Computed values

CsFe3(SeO3)2F6 [P-3m1] was studied in r2SCAN + SOC, where its magnetic anisotropy energy density equals -0.049 MJ/m³ and its magnetic anisotropy energy (MAE) equals -0.028 meV per magnetic atom.

Within HSE06 + SOC, Al3CuAs2Se2 [P-4m2] is found to have a σaa/τ at zero doping and T = 900 K of 5.6e-05 ×10¹⁸ per Ω m s and an intrinsic σ/τ along c at 900 K of 2e-05 ×10¹⁸ per Ω m s.

Hf3Zr2Pt2 [C2/m] was studied in r²SCAN, where its electric field gradient Vzz at Pt equals 33.6 ×10²¹ V/m² and its asymmetry parameter of the electric field gradient at Pt equals 0.46.

V(P) in In4As3P [P-43m] was studied in HSE, where its ε(+3/+1) − Ev equals 0.17 eV, its Ec − ε(+3/+1) equals 0.49 eV, its ε(+1/0) − Ev equals 0.65 eV and its Ec − ε(+1/0) equals 0.00 eV.

Within r2SCAN with HSE06 band edges, Ge(Mg) in orthopyroxene MgGeO3 (8c site (0.15, 0.12, 0.16)) (remark: further charges may be stable) is found to have an E_rel (h⁺ capture at q = 0) of 1.23 eV.

cubic InP (100) on a tetragonal BaTe3 (001) substrate was studied in r2SCAN+rVV10, where its interface dipole barrier equals -0.40 eV.

a cubic BeSe (110)/trigonal GeO2 (10-10) heterostructure was studied in r2SCAN+rVV10 with HSE06 band edges, where its valence band offset ΔEv (positive if lower in GeO2) equals 3.23 eV and its conduction band offset ΔEc (positive if lower in GeO2) equals 1.13 eV.

Within r²SCAN, La6SnO12 [P-1] is found to have a calculated electronic band gap of 0.0 eV.

vanadium gold carbide (V3AuC) [Pm-3m] was studied in r2SCAN + SOC, where its magnetic anisotropy energy density equals 0.55 MJ/m³ and its magnetic anisotropy energy (MAE) equals 0.074 meV per magnetic atom.

laitakarite (Bi4Se2S) was studied in r2SCAN+rVV10, where its Fermi-level density of states g(EF) in the presence of SOC equals 0.07 per eV per atom.

KHC3O2 [P21/c] was studied in r2SCAN + SOC (remark: The holes are so heavy that they may hop rather than move in bands, which the calculation assumes), where its intrinsic carrier conc. (T = 900 K) equals 1.1e+16 cm⁻³.

V2Ni9Al intermetallic [P4/mmm] was studied in r2SCAN + SOC, where its magnetic anisotropy energy density equals -0.019 MJ/m³ and its magnetic anisotropy energy (MAE) equals -0.0078 meV per magnetic atom.

Mn2LaGeP [I4mm] was studied in r2SCAN + SOC, where its Mn orbital magnetic moment (spin quantization axis along c) equals 0.009 Bohr magnetons and its orbital moment of Mn for a-axis magnetisation equals 0.013 Bohr magnetons.

Within r²SCAN, V(Al)⁰ in zinc indium aluminum oxide (ZnInAlO4) [Cmcm] (aluminum-rich environment) is found to have a formation energy before relaxation of 12.82 eV.

Within r²SCAN, Au-197 Moessbauer spectrometry of silver gold germanide (Ag6AuGe) [Amm2] is found to have an Au quadrupole splitting of -0.38 mm/s, an electric field gradient Vzz at Au of -3.45 ×10²¹ V/m² and an asymmetry parameter of the electric field gradient at Au of 0.49.

Within r2SCAN + SOC, iron silicide (Fe4Si) [I4/m] is found to have a Fe orbital magnetic moment (spin quantization axis along c) of 0.056 Bohr magnetons, a Si orbital magnetic moment (spin quantization axis along c) of -0.003 Bohr magnetons, an orbital moment of Fe for a-axis magnetisation of 0.061 Bohr magnetons and an orbital moment of Si for a-axis magnetisation of -0.003 Bohr magnetons.